Computed values

When RuAcRa2O6 in R-3, #148 is calculated with r²SCAN, the electron effective mass is 1.10 m_e.
When IrFeS4 in P21/c, #14 is calculated with r²SCAN, the nearest neighbours (Fe–S) is 2.22 Å and the nearest neighbours (Ir–S) is 2.34 Å.